Computed values

r2SCAN+rVV10 predicts that Nb/N co-substituted polar orthorhombic ZrO2, Nb at 6.25% of the cation sublattice and N at 3.12% of the anion sublattice (stress-free, one quasi-random Zr30Nb2O62N2 cell, uniform polarization reversal with oxygen crossing the cation planes, through Pbcm) (remark: this method missed its lab check; real films switch at far lower fields) has a forward intrinsic coercive field (maximum-slope estimate from the switching path) of 13.5 MV/cm and an intrinsic coercive field from the maximum slope of the switching path, backward of 13.0 MV/cm.

r2SCAN+rVV10 gives polar orthorhombic (Pca21) HfO2 with La on 6.25% of the cation sites and V on 6.25% of the cation sites (stress-free, one quasi-random Hf28La2V2O64 cell, uniform polarization reversal with oxygen crossing the cation planes, through Pbcm) (remark: this method missed its lab check; real films switch at far lower fields) a forward intrinsic coercive field (maximum-slope estimate from the switching path) of 14.4 MV/cm and an intrinsic coercive field from the maximum slope of the switching path, backward of 10.0 MV/cm.

DFT (r2SCAN) predicts that wurtzite AlN doped with 33.3% Y on the cation sites ((0001) film at -3% biaxial strain, one quasi-random Al32Y16N48 cell, uniform polarization reversal through the layered hexagonal structure) (remark: the same calculation in r2SCAN+rVV10 missed its lab check; real films switch at far lower fields) has a forward intrinsic coercive field (maximum-slope estimate from the switching path) of 46.6 MV/cm and an intrinsic coercive field from the maximum slope of the switching path, backward of 48.8 MV/cm.

DFT (PBEsol) predicts that polar orthorhombic (Pca21) HfO2 with La on 3.12% of the cation sites and V on 3.12% of the cation sites (stress-free, one quasi-random Hf30LaVO64 cell, uniform polarization reversal with oxygen crossing the cation planes, through Pbcm) (remark: the same calculation in r2SCAN+rVV10 missed its lab check; real films switch at far lower fields) has a forward intrinsic coercive field (maximum-slope estimate from the switching path) of 17.0 MV/cm and an intrinsic coercive field from the maximum slope of the switching path, backward of 15.5 MV/cm.

DFT (PBEsol) predicts that FE-phase ZrO2 (Pca21) with [Al] = 12.5% of cation sites, compensating [V_O] = 3.12% of O sites and the dopants filling consecutive cation c-planes one by one (stress-free, Zr28Al4O62 cell, uniform polarization reversal with oxygen crossing the cation planes, through Pbcm) (remark: the same calculation in r2SCAN+rVV10 missed its lab check; the polar phase is strongly distorted; real films switch at far lower fields) has a forward intrinsic coercive field (maximum-slope estimate from the switching path) of 13.1 MV/cm and an intrinsic coercive field from the maximum slope of the switching path, backward of 13.1 MV/cm.

r2SCAN+rVV10 predicts that polar orthorhombic (Pca21) ZrO2 with N on 3.12% of the anion sites and F on 3.12% of the anion sites (stress-free, Zr32O60N2F2 cell, uniform polarization reversal through the tetragonal structure) (remark: this method missed its lab check; real films switch at far lower fields) has a forward intrinsic coercive field (maximum-slope estimate from the switching path) of 11.3 MV/cm and an intrinsic coercive field from the maximum slope of the switching path, backward of 10.6 MV/cm.

r2SCAN+rVV10 predicts that vacancy-compensated Mg-doped Pca2₁ Hf0.5Zr0.5O2, Mg on 6.25% of cation sites and vacancies on 3.12% of O sites ((111) film at +2% biaxial strain, one quasi-random Hf15Zr15Mg2O62 cell, uniform polarization reversal with the polar and spacer layers swapping roles) (remark: this method missed its lab check; real films switch at far lower fields) has a forward intrinsic coercive field (maximum-slope estimate from the switching path) of 7.2 MV/cm and an intrinsic coercive field from the maximum slope of the switching path, backward of 5.4 MV/cm.

DFT (LDA) gives Ce-doped wurtzite ZnO with Ce on 4.17% of cation sites and charge-compensating vacancies on 4.17% of cation sites (stress-free, one quasi-random Zn44Ce2O48 cell, uniform polarization reversal through the layered hexagonal structure) (remark: the same calculation in r2SCAN+rVV10 missed its lab check; includes an atom's hop to another site; real films switch at far lower fields) a forward intrinsic coercive field (maximum-slope estimate from the switching path) of 19.6 MV/cm and an intrinsic coercive field from the maximum slope of the switching path, backward of 18.7 MV/cm.

DFT (PBEsol) gives Al,Gd-codoped polar orthorhombic (Pca2_1) Hf0.5Zr0.5O2 with Al on 3.12% and Gd on 3.12% of the cation sites and compensating vacancies on 1.56% of the O sites (stress-free, one quasi-random Hf15Zr15AlGdO63 cell, uniform polarization reversal with oxygen crossing the cation planes, through Pbcm) (remark: the same calculation in r2SCAN+rVV10 missed its lab check; real films switch at far lower fields) a forward intrinsic coercive field (maximum-slope estimate from the switching path) of 14.4 MV/cm and an intrinsic coercive field from the maximum slope of the switching path, backward of 14.1 MV/cm.

r2SCAN+rVV10 predicts that wurtzite AlN with Be on 4.17% of the cation sites and Si on 4.17% of the cation sites (stress-free, one quasi-random Al44Be2Si2N48 cell, uniform polarization reversal through the layered hexagonal structure) (remark: this method missed its lab check; real films switch at far lower fields) has a forward intrinsic coercive field (maximum-slope estimate from the switching path) of 32.2 MV/cm and an intrinsic coercive field from the maximum slope of the switching path, backward of 32.3 MV/cm.

r2SCAN+rVV10 predicts that Si-doped wurtzite ZnO with Si on 4.17% of cation sites and charge-compensating vacancies on 4.17% of cation sites (stress-free, one quasi-random Zn44Si2O48 cell, uniform polarization reversal through the layered hexagonal structure) (remark: this method missed its lab check; real films switch at far lower fields) has a forward intrinsic coercive field (maximum-slope estimate from the switching path) of 18.2 MV/cm and an intrinsic coercive field from the maximum slope of the switching path, backward of 18.1 MV/cm.

r2SCAN+rVV10 predicts that Mg and Ge co-doped wurtzite AlN (12.5% and 12.5% of cation sites, respectively) (stress-free, one quasi-random Al36Mg6Ge6N48 cell, uniform polarization reversal through the layered hexagonal structure) (remark: this method missed its lab check; real films switch at far lower fields) has a forward intrinsic coercive field (maximum-slope estimate from the switching path) of 31.5 MV/cm and an intrinsic coercive field from the maximum slope of the switching path, backward of 31.0 MV/cm.

DFT (r2SCAN) gives polar orthorhombic (Pca21) ZrO2 with La on 6.25% of the cation sites and compensating vacancies on 1.56% of the O sites ((111) film at -1% biaxial strain, one quasi-random Zr30La2O63 cell, uniform polarization reversal through the tetragonal structure) (remark: the same calculation in r2SCAN+rVV10 missed its lab check; real films switch at far lower fields) a forward intrinsic coercive field (maximum-slope estimate from the switching path) of 8.8 MV/cm and an intrinsic coercive field from the maximum slope of the switching path, backward of 2.5 MV/cm.

DFT (r2SCAN) gives wurtzite ZnO doped with 8.33% Be on the cation sites ((0001) film at +2% biaxial strain, one quasi-random Zn44Be4O48 cell, uniform polarization reversal through the layered hexagonal structure) (remark: the same calculation in r2SCAN+rVV10 missed its lab check; real films switch at far lower fields) a forward intrinsic coercive field (maximum-slope estimate from the switching path) of 21.8 MV/cm and an intrinsic coercive field from the maximum slope of the switching path, backward of 21.7 MV/cm.

DFT (r2SCAN) gives polar orthorhombic (Pca21) ZrO2 with Sc on 6.25% of the cation sites and Cl on 3.12% of the anion sites (stress-free, one quasi-random Zr30Sc2O62Cl2 cell, uniform polarization reversal through the tetragonal structure) (remark: the same calculation in r2SCAN+rVV10 missed its lab check; real films switch at far lower fields) a forward intrinsic coercive field (maximum-slope estimate from the switching path) of 10.3 MV/cm and an intrinsic coercive field from the maximum slope of the switching path, backward of 8.3 MV/cm.

DFT (PBEsol) predicts that polar orthorhombic (Pca21) Hf0.5Zr0.5O2 with Y on 12.5% of the cation sites and F on 6.25% of the anion sites (stress-free, one quasi-random Hf14Zr14Y4O60F4 cell, uniform polarization reversal with oxygen crossing the cation planes, through Pbcm) (remark: the same calculation in r2SCAN+rVV10 missed its lab check; real films switch at far lower fields) has a forward intrinsic coercive field (maximum-slope estimate from the switching path) of 16.3 MV/cm and an intrinsic coercive field from the maximum slope of the switching path, backward of 15.9 MV/cm.

DFT (r2SCAN) gives Zr-doped wurtzite Al0.75Sc0.25N with Zr on 6.25% of cation sites and charge-compensating vacancies on 2.08% of cation sites ((0001) film at +1% biaxial strain, one quasi-random Al32Sc12Zr3N48 cell, uniform polarization reversal through the layered hexagonal structure) (remark: the same calculation in r2SCAN+rVV10 missed its lab check; real films switch at far lower fields) a forward intrinsic coercive field (maximum-slope estimate from the switching path) of 17.5 MV/cm and an intrinsic coercive field from the maximum slope of the switching path, backward of 16.9 MV/cm.

DFT (r2SCAN) predicts that wurtzite AlN with Mg on 16.7% of the cation sites and Zr on 16.7% of the cation sites ((0001) film at +3% biaxial strain, one quasi-random Al32Mg8Zr8N48 cell, uniform polarization reversal through the layered hexagonal structure) (remark: the same calculation in r2SCAN+rVV10 missed its lab check; real films switch at far lower fields) has a forward intrinsic coercive field (maximum-slope estimate from the switching path) of 12.5 MV/cm and an intrinsic coercive field from the maximum slope of the switching path, backward of 11.7 MV/cm.

DFT (LDA) gives vacancy-compensated Er-doped Pca2₁ Hf0.5Zr0.5O2, Er on 6.25% of cation sites and vacancies on 1.56% of O sites ((111) film at +2% biaxial strain, one quasi-random Hf15Zr15Er2O63 cell, uniform polarization reversal with the polar and spacer layers swapping roles) (remark: the same calculation in r2SCAN+rVV10 missed its lab check; real films switch at far lower fields) a forward intrinsic coercive field (maximum-slope estimate from the switching path) of 7.3 MV/cm and an intrinsic coercive field from the maximum slope of the switching path, backward of 5.4 MV/cm.

r2SCAN+rVV10 predicts that vacancy-compensated Ga-doped Pca2₁ Hf0.5Zr0.5O2, Ga on 12.5% of cation sites and vacancies on 3.12% of O sites ((001) film at -2% biaxial strain, one quasi-random Hf14Zr14Ga4O62 cell, uniform polarization reversal with the polar and spacer layers swapping roles) (remark: this method missed its lab check; real films switch at far lower fields) has a forward intrinsic coercive field (maximum-slope estimate from the switching path) of 10.0 MV/cm and an intrinsic coercive field from the maximum slope of the switching path, backward of 24.3 MV/cm.

DFT (LDA) predicts that vacancy-compensated Mg-doped Pca2₁ HfO2, Mg on 6.25% of cation sites and vacancies on 3.12% of O sites ((001) film at -2% biaxial strain, one quasi-random Hf30Mg2O62 cell, uniform polarization reversal through the tetragonal structure) (remark: the same calculation in r2SCAN+rVV10 missed its lab check; the tetragonal structure is distorted; real films switch at far lower fields) has a forward intrinsic coercive field (maximum-slope estimate from the switching path) of 13.6 MV/cm and an intrinsic coercive field from the maximum slope of the switching path, backward of 11.5 MV/cm.

DFT (LDA) predicts that vacancy-compensated Y-doped Pca2₁ Hf0.25Zr0.75O2, Y on 6.25% of cation sites and vacancies on 1.56% of O sites (stress-free, one quasi-random Zr23Hf7Y2O63 cell, uniform polarization reversal with oxygen crossing the cation planes, through Pbcm) (remark: the same calculation in r2SCAN+rVV10 missed its lab check; real films switch at far lower fields) has a forward intrinsic coercive field (maximum-slope estimate from the switching path) of 17.1 MV/cm and an intrinsic coercive field from the maximum slope of the switching path, backward of 15.9 MV/cm.

DFT (PBEsol) predicts that Ca and Ti co-doped wurtzite AlN (16.7% and 16.7% of cation sites, respectively) ((0001) film at +3% biaxial strain, one quasi-random Al32Ca8Ti8N48 cell, uniform polarization reversal through the layered hexagonal structure) (remark: the same calculation in r2SCAN+rVV10 missed its lab check; real films switch at far lower fields) has a forward intrinsic coercive field (maximum-slope estimate from the switching path) of 14.6 MV/cm and an intrinsic coercive field from the maximum slope of the switching path, backward of 13.3 MV/cm.

r2SCAN+rVV10 gives polar orthorhombic (Pca21) ZrO2 with N on 3.12% of the anion sites and Cl on 3.12% of the anion sites (stress-free, Zr32O60N2Cl2 cell, uniform polarization reversal with the polar and spacer layers swapping roles) (remark: this method missed its lab check; real films switch at far lower fields) a forward intrinsic coercive field (maximum-slope estimate from the switching path) of 10.3 MV/cm and an intrinsic coercive field from the maximum slope of the switching path, backward of 1.3 MV/cm.